Calculated properties

Compound; Case; Method; Remark; Result
clean silicon (111) surface with a 2×2 array of adatoms; "reaction PH3(g) → PH2* + H* (dissociative adsorption; PH2 goes to the Si rest atom and H to the Si adatom) at an adatom and the nearest rest atom (bare Si and bare Si), lateral cell area of 1.54 nm²"; r2SCAN+rVV10; -; "R(P-Si) in the transition-state geometry, new bond 2.31 Å; R(H-Si) in the transition-state geometry, new bond 2.22 Å; TS bond length of the P–H bond that is cleaved 1.49 Å; lower bound on ν‡ (imaginary mode, absolute value) 78 1/cm"
Si0.5Ge0.5(001) 2×1, H-covered, strained to Si, −2.0%; "reaction PH3(g) + H* → PH2* + H2(g) (exchange with a surface group; the two bonds swap partners) at a surface Si atom, lateral cell area of 2.36 nm²"; r2SCAN+rVV10; one random arrangement of the alloy; "R(P-Si) in the transition-state geometry, new bond 2.35 Å; d(H–H) at the TS (bond formed) 1.25 Å; TS bond length of the P–H bond that is cleaved 1.54 Å; TS bond length of the Si–H bond that is cleaved 1.79 Å; lower bound on ν‡ (imaginary mode, absolute value) 1382 1/cm"